DFT results

| compound | system | method | remark | quadrupole coupling C_Q of ⁶⁷Zn [MHz] |
|---|---|---|---|---|
| amorphous Ga-Zn-O with Ga:Zn = 1:5 | Zn atom (bonded to 4 O at 1.94 to 2.08 Å), quenched, defect-free, sample ID 3 | HSE06 on r²SCAN geometries | such values missed their lab check; a learned potential made the glass | -20.3 |